Formula, Space group, System, Theory, Computed direct band gap [eV]
orthorhombic S3Sr, Aea2, -1.2% biaxial strain in the (001) plane, B3LYP, 2.625
triclinic C4H5N3O5, P-1, -1.5% biaxial strain in the (001) plane, r²SCAN+D4, 2.918
LiN3, R-3m, -, HSE06, 5.473
BaTi2O5, C2/m, -, r²SCANh, 3.632